Calculated properties

crystal	space group	system	functional	remark	surface energy [J/m2]
LaGa6	P4/nbm, #125	(101) facet, 9.4 Å thick	PET-MAD-S 1.6 (machine-learned potential)	doubtful	0.83
Cu2In	Cmcm	(001) surface, 10.7 Å film	PBEsol	-	1.09
UPdGa	P-62m, #189	(10-10) facet, 17.6 Å thick	PBEsol	-	1.81
MoNiSi	Pnma, #62	(100) facet, 8.9 Å thick	PET-OMAD-S (machine-learned potential)	-	3.27
TaNbC2	R3m	(11-20) surface, 9.3 Å film	PBEsol	-	3.65
LiSeAsS	Cm, #8	(010) facet, 13.2 Å thick	PBEsol	-	0.23
WCo5	P-62m, #189	(10-10) facet, 7.5 Å thick	r2SCAN	doubtful	2.69
CaTcF6	Fm-3m, #225	(110) facet, 8.8 Å thick	SevenNet-l3i5 (machine-learned potential)	-	0.58
Nb2GaC	R-3m	(11-20) surface, 9.4 Å film	r2SCAN	-	2.42
W4Mn	I4/m	(100) surface, 3.4 Å film	r2SCAN	-	3.24
NaAlSe2	I4/mcm, #140	(100) facet, 3.8 Å thick	PBEsol	-	0.19
AgCuAu2Sn2	Immm, #71	(100) facet, 4.0 Å thick	WC	doubtful: it includes the strain energy of another functional's geometry	0.99